First-principles data

orthorhombic CdZn<sub>3</sub>O<sub>4</sub> (Pmn2<sub>1</sub>), 300 K by DFT-r2SCAN -> median mean free path of heat carriers 68 nm, median group velocity of heat-carrying phonons 2.2 km/s, median phonon scattering time for heat-carrying modes 29 ps